Simulation summary

Y$_2$MnO$_8$As (space group #119) was studied in DFT (r2SCAN), where its shear modulus equals 55 GPa and its Young's modulus equals 146 GPa.

In$_2$Zn$_3$Te$_6$ (space group #146) was studied in DD-RSH-CAM with spin-orbit coupling, where its computed excess of the least direct gap over the band gap by DD-RSH-CAM equals 0.00 eV.

Within G₀W₀@r2SCAN, Sc$_2$S$_3$ (scandium sesquisulfide) (space group #70) (gap: G0W0, wavelength: 589, thickness: 500) is found to have a computed band gap by G0W0 to which the spectrum is moved of 2.50 eV. As measured, it has a band gap of 2.8 eV.

BeCu$_2$SiTe$_4$ (space group #121) was studied in DFT (r2SCAN), where its shear modulus equals 31 GPa and its Young's modulus equals 80 GPa.

BaGa$_2$O$_9$As$_2$ (space group #5) was studied in r2SCAN+U, where its density equals 4.73 g/cm³ and its energy above competing phases equals 78 meV/atom.

Ti$_2$Fe$_4$O$_9$ (space group #1) was studied in r2SCAN+U, where its shear modulus equals 72 GPa and its Young's modulus equals 191 GPa.

Within DFT (r2SCAN), Mg$_2$CaF$_6$ (space group #162) (temperature: 300) is found to have a lattice thermal conductivity along c at 300 K by the Boltzmann equation in r2SCAN of 6.34 W/(m K).

Within anisotropic Eliashberg theory in r2SCAN, PrSi (praseodymium monosilicide) (space group #62) is found to have a superconducting temperature by anisotropic Eliashberg theory in r2SCAN, with any correction for spin-orbit coupling of 0.4 K.

a (101)-oriented WErC$_2$ surface (space group #62) was studied in DFT (r2SCAN), where its work function equals 2.76 eV.

a (301)-oriented Ga$_2$MgY$_2$ surface (space group #127) was studied in DFT (r2SCAN), where its work function equals 3.56 eV.

V$_3$Te (space group #223) (wavelength: 790, thickness: 10) was studied in r2SCAN, from the optical spectrum, where its plasma energy of the free electrons equals 3.78 eV.

Within DFT (r2SCAN), a (100)-oriented chalcopyrite zinc tin arsenide surface is found to have a surface energy of 0.71 J/m².

Hg$_6$La (space group #123) was studied in DFT (r2SCAN), where its formation energy equals -0.29 eV per atom.

baddeleyite-type niobium oxynitride was studied in DFT (r2SCAN), where its lattice thermal conductivity in its best direction at 300 K by the Boltzmann equation in r2SCAN equals 20.49 W/(m K).

a (111)-oriented tau-boride Co$_{21}$Nb$_2$B$_6$ surface was studied in DFT (r2SCAN), where its surface energy equals 2.73 J/m².

MgSb2Te4 (space group R-3m) was studied in hybrid DFT (HSE06), where its net magnetic moment equals 0.00 μB per atom.